amorphous Si3N4 with surface densities of 4.3 NH2 and 4.3 NH per nm², bis(tert-butylimido)bis(dimethylamido)molybdenum adsorbed on a full inhibitor layer of acetylacetone (enol) (bound by Hacac + NH2* → C5H7O2* + NH3; 3.4 per nm²), less one molecule per cell,, A = 1.16 nm² per cell by ωB97M-V//r2SCAN+rVV10 (remark: not checked against measurements; crowded by its periodic images; one patch of a glass that a learned potential made; the slab has a lower form) -> E_ads of the molecule (negative = bound) -1.00 eV
beta-MoSi2 (P6222), interstitial Cu, with the pure elements as reservoirs by r2SCAN with HSE06 band edges (remark: an unsure finite-size correction; a lower state may be missing; not checked against measurements) -> E_form (EF at midgap) 3.85 eV, ground-state defect charge for EF − EV = Eg/2 1 e